[r2SCAN+U] BiFeVO5 (P-1, No. 2): electron DOS effective mass = 5.8 mₑ, electron effective density of states (Nc) at room temperature = 3.5e+20 cm^-3, energy separation to the next conduction band of the same spin = 0.04 eV, effective mass of a hole (m*_h) = 18 mₑ, hole DOS mass m_dh = 10 mₑ, effective density of states in the valence band at room temperature = 8e+20 cm^-3